Computed values

Calculations on an S atom (in SH; bonded to H, and to 2 La of the surface; accepting an H bond from O) of the adsorbed product of the step OH* + H2S → SH* + H2O on hydroxylated hexagonal La2O3(0001) (10.0 OH/nm²) (adsorbed at a surface density of 0.83 × 10¹⁴ per cm²) with PBEsol ΔSCF on r2SCAN+rVV10 geometries (remark: not checked against measurements; one of several forms of this termination; the surface is metastable, as it has a lower form; the product may have lower forms; a little less sure, as it converged slowly) yield a core-level S 2p3/2 binding-energy shift (relative to S bonded to 2 H in gaseous H2S) of -4.80 eV.

With PBEsol ΔSCF on r2SCAN+rVV10 geometries, we obtain for an S atom (in Cl2S, which has no bond to the surface; bonded to 2 Cl) of reacted SOCl2 (split into Cl2S (with no bond to the surface) and O (on Si)) on OH- and H-passivated Si(100)-2×1 (one of each per dimer, OH lining one side of the row and H the other) (adsorbed at a surface density of 0.85 × 10¹⁴ per cm²) (remark: not checked against measurements; the surface is metastable, as it has a lower form; other products may be lower; less sure, as electrons probably drifted into a level that the hole pulls down; a charge-transfer final state, so the main line may lie higher) a core-level S 2p3/2 binding-energy shift (relative to S bonded to O and 2 Cl in gaseous SOCl2) of -5.45 eV.

With r2SCAN ΔSCF on r2SCAN+rVV10 geometries, we obtain for an S atom (bonded to C, and to Al of the surface) of intact adsorbed COS on bare, unpassivated (0001) surface of the α polymorph of Al2O3 (adsorbed at a surface density of 0.73 × 10¹⁴ per cm²) (remark: not checked against measurements) a core-level S 2p3/2 binding-energy shift (relative to S bonded to C in gaseous COS) of -2.57 eV, an initial-state part of the S 2p3/2 shift (relative to S bonded to C in gaseous COS) of -0.88 eV and a final-state (screening) part of the S 2p3/2 shift (relative to S bonded to C in gaseous COS) of -1.69 eV.

Calculations on an S atom (in C2H5S; bonded to C, and to 4 Ti of the surface) of reacted EtSH (split into C2H5S (on Ti) and H (on Ti)) on Ti(0001) (clean surface) (adsorbed at a surface density of 0.84 × 10¹⁴ per cm²) with r2SCAN ΔSCF on r2SCAN+rVV10 geometries (remark: not checked against measurements; other products may be lower) yield a core-level S 2p3/2 binding-energy shift (relative to S bonded to H and C in gaseous EtSH, after adding the adsorbate-free surface's work function) of -1.92 eV, an initial-state part of the S 2p3/2 shift (relative to S bonded to H and C in gaseous EtSH, after adding the adsorbate-free surface's work function) of 1.62 eV and a final-state (screening) part of the S 2p3/2 shift (relative to S bonded to H and C in gaseous EtSH, after adding the adsorbate-free surface's work function) of -3.54 eV.

Calculations on an S atom (in C2H5S; bonded to C, and to C of the surface) of reacted EtSH (split into C2H5S (on C) and H (on C)) on bare diamond(100), with symmetric dimers (2×1) (adsorbed at a surface density of 0.99 × 10¹⁴ per cm²) with PBEsol ΔSCF on r2SCAN+rVV10 geometries (remark: not checked against measurements; other products may be lower) yield a core-level S 2p3/2 binding-energy shift (relative to S bonded to H and C in gaseous EtSH) of -1.05 eV.

With HSE06 ΔSCF on r2SCAN+rVV10 geometries, we obtain for an S atom (in F3S, which has no bond to the surface; bonded to 3 F) of reacted SF4 (split into F3S (with no bond to the surface) and F (on Hf)) on fluorinated monoclinic HfO2(-111) with a surface F density of 18.3 × 10¹⁴ cm⁻² (adsorbed at a surface density of 0.76 × 10¹⁴ per cm²) (remark: not checked against measurements; the surface is metastable, as it has a lower form; other products may be lower; less sure, as electrons probably drifted into a level that the hole pulls down) a core-level S 2p3/2 binding-energy shift (relative to S bonded to 4 F in gaseous SF4) of 0.91 eV.